Hf-Cu-Ag compound Hf2Cu3Ag (P4mm) | r2SCAN | formation energy per atom: -0.1 eV atom⁻¹
Rh8SbTe2 (Immm) | r2SCAN | CIE 1976 lightness: 84 | a*: 0.00 | b* value: 3 | CIELAB chroma C*: 4
La-Co-Cu compound La8CoCu2 (C2/m) | r2SCAN | net spin moment: 0.1 μB/atom
BiPO4 (I41/amd) | r2SCAN | mh* (ab plane): 1.4 m_0 | hole effective mass along the c axis: 2.4 m_0
gadolinium cobalt osmium silicide (GdCoOsSi2) (I-4m2) | r2SCAN | closest Co–Si contact distance: 2.33 Å | closest Os–Si contact distance: 2.33 Å | closest Gd–Si contact distance: 3.12 Å
C2H2O4·2H2O (P2_1/c) | HSE06 | calculated minimum vertical gap between the valence and conduction bands: 5.51 eV | calculated energy gap including spin-orbit interaction: 5.44 eV
scandium zirconium tantalum nitride (Sc3Zr3TaN8) (R-3m) | HSE06 | calculated VBM–CBM gap: 0.0 eV
Hf-Cu-Al compound HfCu6Al (Pmm2) | r2SCAN | product of resistivity and electron mean free path along the least favourable axis: 19.9 ×10⁻¹⁶ Ω m²
C14H19CrNO2S2 (P-1) | r2SCAN+rVV10 | size of the Cr NMR quadrupolar coupling CQ: 15.4 MHz | highest-frequency Cr NQR line: 7.97 MHz
sodium calcium lanthanum sulfide (NaCa2LaS4) (P2/m) | r2SCAN | electron effective mass along [101]: 0.37 m_0 | effective electron mass in the b direction: 0.39 m_0 | electron effective mass along [10−1]: 4.0 m_0
Ba2IrPtSn4 (Amm2) | r2SCAN | CIE 1976 lightness: 70 | a*: 2 | b* value: 1 | CIELAB chroma C*: 2
Zr5Ga2Bi2 (Cmce) | r2SCAN | size of the Bi NMR quadrupolar coupling CQ: 174 MHz | highest-frequency Bi NQR line: 28.4 MHz
lead selenide (Cmcm) | r2SCAN+rVV10 | rate of change of the band gap with pressure: -42.5 meV/GPa | calculated band gap volume deformation potential: 1.52 eV | calculated hydrostatic deformation potential of the lowest direct gap (dE/d ln V): 1.47 eV | bulk modulus: 35.8 GPa [observed: PbSe (Fm-3m): pressure slope of the gap = -86 meV/GPa (300 K, direct gap); PbSe (clausthalite, Fm-3m): bulk modulus = 54 GPa]
rubidium sodium chromium hydride (RbNa2CrH6) (Pnnm) | r2SCAN | Cr local moment: 2.10 μB
ordered Hf0.5Zr0.5Pt3 (P6_3/mmc) | r2SCAN | shear modulus G: 111 GPa | Young's modulus: 289 GPa | transverse contraction ratio: 0.30 | density ρ: 18.5 g/cm³ | bulk modulus: 246 GPa | universal anisotropy: 0.07
LiSr2IO6 (C2/m) | r2SCAN | size of the Sr NMR quadrupolar coupling CQ: 12.1 MHz | highest-frequency Sr NQR line: 1.96 MHz | principal component of the electric field gradient at the iodine site: 0.21 ×10²¹ V/m² | asymmetry parameter η of the I EFG tensor: 0.36 | size of the I NMR quadrupolar coupling CQ: 3.45 MHz | highest-frequency I NQR line: 1.01 MHz